First-principles data

gallium monophosphide, Cd–vacancy defect pair (CdGa–VP)
functional: r²SCAN
(2+/0) thermodynamic transition level above the valence band edge: -0.02 eV
(0/-) thermodynamic transition level above the valence band edge: 1.20 eV
(-/2-) thermodynamic transition level above the valence band edge: 1.41 eV

Sr2CaSbN in No. 123, (110) surface, terminated by half a plane of Sr over CaSbN, from the bulk band edges
functional: r²SCAN+rVV10
remark: The ionisation energy lies outside the usual range, so it may be wrong
VBM depth below vacuum: 1.56 eV